Formula	Space group	Case	Method	Remark	Result
CH3CC* → CH2CC* + H* on D0₂₃-ZrAl3(110), Al-terminated	-	-	harmonic transition-state theory on optB88-vdW//rev-vdW-DF2	the same calculation in rev-vdW-DF2 missed its lab check on barriers	lg(k_fwd/s⁻¹) at 200 °C 1.9; lg(k_fwd/s⁻¹) at 300 °C 3.7; lg(k_fwd/s⁻¹) at 400 °C 5.1; lg(k_rev/s⁻¹) at 300 °C, site-normalised, unit coverages 3.8
hydroxylated α-cristobalite SiO2(101) with 4.9 single silanols per nm²	-	reaction O-SiH2I* + H2O → O-SiH2(OH)* + HI (co-reactant's ligand exchange; following O-H* + SiH2I2 → O-SiH2I* + HI; the grafted Si is bonded to one O of the surface), 1.63 nm² supercell	transition-state theory on r²SCAN+rVV10	this method missed its lab check on barriers	base-10 logarithm of the per-site rate (s⁻¹, per free site) of barrier crossing from the gas at 1 Torr and 100 °C 2.4; base-10 logarithm of the per-site rate (s⁻¹, per free site) of barrier crossing from the gas at 1 Torr and 200 °C 2.1; base-10 logarithm of the per-site rate (s⁻¹, per free site) of barrier crossing from the gas at 1 Torr and 300 °C 1.9; base-10 logarithm of the per-site rate (s⁻¹, per free site) of barrier crossing from the gas at 1 Torr and 400 °C 1.7; log k (base 10, s⁻¹) referenced to the adsorbed state, T = 100 °C 4.4; log k (base 10, s⁻¹) referenced to the adsorbed state, T = 200 °C 6.0
Co	P63/mmc	free-standing 3.96 nm thick (0001) film, 20 atomic layers	RPBE on rescaled PBEsol geometries	this method missed its lab check on elements' work functions	workfunction ϕ 4.74 eV
oxygen-deficient Sc-doped rutile TiO2 (2 Ti-site Sc and 1 O vacancy in 8 f.u.)	-	(101) epilayer commensurately strained on MoO2, most stable atomic arrangement identified, sp. gr. P1, crystallographic axes of ideal rutile	r²SCAN+rVV10	not checked against measurements; the film keeps a shear from its dopants' order	unit-cell dimension a 4.620 Å; unit-cell dimension b 4.851 Å; unit cell parameter c 3.031 Å